DFT results

When YAgSSe in R-3m is calculated with MACE-MPA-0 (machine-learned potential), the E_form is -1.26 eV per atom.